Computed values

At the r2SCAN+rVV10 level, the reaction La-O + NH3 → La-NH2 + H-O of one molecule with one La-O bond in LaAlO₃ in non-crystalline form (at one 2.45 Å bond picked as typical, with the attacked La bonded to 6 O, and the leaving O to 1 Al and 3 La at angles of 99°, 112° and 121° to the bond, with the molecule beside it, before it reacts) (remark: a learned potential made the glass; other bonds change too) shows a distance of the departing oxygen atom from the attacked lanthanum atom of 2.52 Å, a d(La–N) between the attacked atom and the N from the molecule of 2.58 Å, a separation of the migrating hydrogen from the molecule-derived nitrogen of 1.03 Å and a distance d(O–H) between the leaving and transferred atoms of 2.56 Å.
At the r2SCAN+rVV10 level, the reaction La-O + H2O → La-OH + H-O of one molecule with one La-O bond in La₂Si₂O₇ in non-crystalline form (at one 2.43 Å bond picked as typical, with the attacked La bonded to 8 O, and the leaving O to 1 Si and 2 La at angles of 108° and 157° to the bond, in the product) (remark: a learned potential made the glass; other bonds change too) shows a distance of the departing oxygen atom from the attacked lanthanum atom of 4.03 Å, a d(La–O) between the attacked atom and the O from the molecule of 2.46 Å, a separation of the migrating hydrogen from the molecule-derived oxygen of 1.93 Å and a distance d(O–H) between the leaving and transferred atoms of 0.99 Å.